Simulation summary

GeHfSiN₄ (Pm)
functional: PBEsol
remark: doubtful
formation energy from the elements: -0.9 eV atom⁻¹

orthorhombic SrF₂, (010) facet, slab thickness = 7.5 Å
functional: PBEsol
ionization potential (IP): 7.3 eV
experimental value: SrF2 (Fm-3m): ionisation energy = 10.96 eV (printed as work function, counted from valence band top)

KCrS2 (R-3m)
functional: r2SCAN
formation energy from the elements: -1.3 eV atom⁻¹

RuNiGe₂ (P4/mmm)
functional: PBE
electronic DOS in a window of about ±0.2 eV centered on the Fermi energy: 0.558 states/eV per atom

SnGeSeTe (Pm), 2D sheet, 1L
functional: rev-vdW-DF2
avg. NN distance rNN: 2.729 Å
thickness between the outermost atoms: 8.735 Å
lattice parameter along the a axis: 4.198 Å
b-axis length: 4.594 Å

Pb₂CGe (R3m), (11-20) facet, slab thickness = 9.9 Å
functional: LDA
workfunction: 4.1 eV

AlRu, film with its surfaces parallel to the (110) planes, approximately 8 Å thick, with Ga on the outermost Al sites
functional: PBEsol
workfunction: 4.7 eV

Sn₃Ge₃Si₄ (Cm), point defect Va(Sn)× (next to 3 Ge and 1 Si), 30-atom simulation cell
functional: PBEsol
average outward displacement of the defect's nearest neighbors: -0.642 Å
largest displacement of a host atom: 0.687 Å